## orthorhombic Zn2MgCa2 (#65)
DFT (r2SCAN) results
lightness in the CIE L*a*b* color space: 87
CIELAB red-green coordinate a*: -4
CIELAB b*: 8
C*_ab: 9